monoclinic FrRbCu2Te2 (space group Cm); PBEsol; lowest zone-centre optic mode frequency (negative when imaginary) 31.80 cm⁻¹
Sc4SbTe3 (space group I4/mmm); SevenNet-l3i5 (machine-learned potential); lowest zone-centre optic mode frequency (negative when imaginary) -73.91 cm⁻¹
trigonal TiVN (space group P3m1); PBEsol; lowest zone-centre optic mode frequency (negative when imaginary) 209.5 cm⁻¹
tetragonal CaCu8As4 (space group I4/m); SevenNet-0 (machine-learned potential); lowest zone-centre optic mode frequency (negative when imaginary) 25.40 cm⁻¹
tetragonal RhPd2Cu5 (space group I4/mmm); PET-MAD-S 1.6 (machine-learned potential); lowest zone-centre optic mode frequency (negative when imaginary) 114.7 cm⁻¹
hexagonal Ta3Te4 (space group P6_3/m); MACE-MPA-0 (machine-learned potential); lowest zone-centre optic mode frequency (negative when imaginary) 39.56 cm⁻¹
monoclinic PdCu4 (space group C2/m); PBEsol (remark: doubtful: it relaxed to a cell whose proportions differ from the given one's by over 8%); lowest zone-centre optic mode frequency (negative when imaginary) 148.8 cm⁻¹
trigonal LaScPt2Ge2 (space group P-3m1); PET-OMAD-S (machine-learned potential); lowest zone-centre optic mode frequency (negative when imaginary) 32.64 cm⁻¹
rhombohedral Ti7Sn4 (space group R-3m); PBEsol; lowest zone-centre optic mode frequency (negative when imaginary) 69.37 cm⁻¹
TiCu2 (space group P6/mmm); PBEsol; lowest zone-centre optic mode frequency (negative when imaginary) 80.67 cm⁻¹
trigonal CoPd4Ni3 (space group P3m1); EAM (force field); lowest zone-centre optic mode frequency (negative when imaginary) 37.97 cm⁻¹
Co2Ge3O8 (space group C2/m); PET-OMat-S (machine-learned potential); lowest zone-centre optic mode frequency (negative when imaginary) 137.5 cm⁻¹